Calculated properties

Crystal	Symmetry	System	Theory	Theoretical E_gap [eV]
trigonal Ti3VC2As2	P3m1	in the Ti3VC2Sb2 lattice	HSE06	0.00